1. MgScGaO4 in R3m, no. 160: DFT-PBEsol heat of formation -2.79 eV/atom
2. Al2InN3 in Immm, no. 71: PET-OMat-S+D3(BJ) (machine-learned potential) heat of formation -0.74 eV/atom
3. Co2Ni2SiGe3 in Pm, no. 6: PET-OMat-S (machine-learned potential) heat of formation -0.32 eV/atom
4. Fe2Co2Ni3 in I4mm, no. 107: DFT-PBE heat of formation -0.01 eV/atom
5. Zr5Al2C3 in R-3m, no. 166: DFT-PBE (remark: doubtful: it includes the strain energy of another functional's geometry) heat of formation -0.77 eV/atom
6. AuBr in P63mc: PBE+D3(BJ) heat of formation 0.07 eV/atom [observed: AuBr (phase not stated): formation enthalpy -3.4 kcal/mol (298 K)]
7. TiHfCSi in R3m, no. 160: SevenNet-l3i5 (machine-learned potential) heat of formation -0.83 eV/atom
8. HgIn2S4 in Fd-3m: DFT (LDA) (remark: doubtful: it includes the strain energy of another functional's geometry) heat of formation -0.60 eV/atom